First-principles data

With LDA, we obtain for neutral Vac_Sc in Sc2AsTe (P63/mmc, #194) (32 atoms/cell) (remark: doubtful: the average over energy may be far from the value at the Fermi level itself, and can even change the other way) a near-Fermi-level density of states (DOS, window half-width ≈ 0.4 eV) of 0.418 states/eV per atom.
Calculations on Hf_Sc (site 2 of 5) in Mg3Sc12Zr (P4/mmm, #123) (site fraction 1/24) with PBEsol yield a near-Fermi-level density of states (DOS, window half-width ≈ 0.4 eV) of 1.588 states/eV per atom.
Calculations on NbW3S5Te3 (P3m1, #156) with rev-vdW-DF2 yield a near-Fermi-level density of states (DOS, window half-width ≈ 0.4 eV) of 0.297 states/eV per atom.
Calculations on Hf substituting for Sc in ScAu (Pm-3m) (1 in 16) with PBEsol yield a near-Fermi-level density of states (DOS, window half-width ≈ 0.4 eV) of 0.852 states/eV per atom.
With r2SCAN, we obtain for Rh_Ge in hexagonal Mn3Ge (site fraction 1/6) a near-Fermi-level density of states (DOS, window half-width ≈ 0.4 eV) of 0.688 states/eV per atom, a spin polarization near the Fermi level of -40.54 %, a total magnetic moment per cell of 68.28 μ_B and a max. atomic spin moment m_s of 3.816 μ_B.
With HSE12s, we obtain for neutral Vac_Zr (site 1 of 2) in Zr2Sn (Pnma, #62) (24 atoms/cell) a near-Fermi-level density of states (DOS, window half-width ≈ 0.4 eV) of 0.695 states/eV per atom.
With HSE06, we obtain for LaPdAgSn2 (P4/nmm) a near-Fermi-level density of states (DOS, window half-width ≈ 0.4 eV) of 0.343 states/eV per atom.
Calculations on La5Pt2Sn (Fmmm, #69) with rev-vdW-DF2 yield a near-Fermi-level density of states (DOS, window half-width ≈ 0.4 eV) of 1.054 states/eV per atom.
With r2SCAN, we obtain for Ge substituting for Al (site 4 of 6) in Co7Al12 (P-1) (1 in 24) a near-Fermi-level density of states (DOS, window half-width ≈ 0.4 eV) of 0.503 states/eV per atom.
Calculations on ZrIrRhIn (I-4m2, #119) with vdW-DF3-opt1 yield a near-Fermi-level density of states (DOS, window half-width ≈ 0.4 eV) of 0.331 states/eV per atom.
Calculations on Mo3PdSe8 (R-3, #148) with PBEsol yield a near-Fermi-level density of states (DOS, window half-width ≈ 0.4 eV) of 0.601 states/eV per atom, a spin polarization near the Fermi level of -13.03 %, a max. atomic spin moment m_s of 1.012 μ_B and a ΔE_mix vs. Pa-3 PdSe2 and Pa-3 MoSe2 of -61.56 meV atom⁻¹.
Calculations on Zn_Au in CaYAuAg (F-43m, #216) (site fraction 1/8) with PBEsol yield a near-Fermi-level density of states (DOS, window half-width ≈ 0.4 eV) of 0.661 states/eV per atom.
With r2SCAN, we obtain for neutral Ag_Co (next to 5 Ag, 2 Co and 5 Cu) in Co2Ag3Cu2 (Cm, #8) (35 atoms/cell) a near-Fermi-level density of states (DOS, window half-width ≈ 0.4 eV) of 0.516 states/eV per atom, a spin polarization near the Fermi level of -49.68 %, a total magnetic moment per cell of 17.05 μ_B and a max. atomic spin moment m_s of 1.995 μ_B.
Calculations on Cd substituting for Al (next to 3 Ga, 2 Ge and 5 W) in W3GaAl3Ge2 (C2) (1 in 9) with r2SCAN yield a near-Fermi-level density of states (DOS, window half-width ≈ 0.4 eV) of 0.290 states/eV per atom.
With BLYP, we obtain for Zr4SnC2Se (P-6m2, #187) (remark: doubtful) a near-Fermi-level density of states (DOS, window half-width ≈ 0.4 eV) of 0.310 states/eV per atom.
Calculations on neutral Ni_i in NiZnAs (P4/nmm, #129) (24 atoms/cell) with r2SCAN+rVV10 yield a near-Fermi-level density of states (DOS, window half-width ≈ 0.4 eV) of 0.437 states/eV per atom.